Simulation summary

We ran HSE06 on In on As's site near the interface of Al2O3 on In-terminated InAs(001) (5.1 Å into the InAs from interface 1, the upper cation-terminated (001) face of InAs against Al2O3, at a site bonded to 4 In) (remark: one site in one model; one charge is only metastable; this method missed its lab check) and found that its optical (vertical) defect level for charge -1 → -2, referenced to the valence band edge of InAs is 1.16 eV, its lattice relaxation energy following the vertical -1 → -2 transition is 0.27 eV, its optical (vertical) defect level for charge -2 → -1, referenced to the valence band edge of InAs is 0.67 eV, its lattice relaxation energy following the vertical -2 → -1 transition is 0.23 eV and its mass-weighted displacement ΔQ between charge states -1 and -2 is 3.6 amu^½ Å.